First-principles data

Task: estimate the PBEsol result for Sn at the Σ9 (114)[1-10] symmetric tilt grain boundary in fcc Ir (0.8 solute atoms per nm²) (remark: the same calculation in r2SCAN missed its lab check; a lower structure may exist).
Answer: segregation energy from its most stable site in bulk Ir (negative if bound) (most stable site) -1.28 eV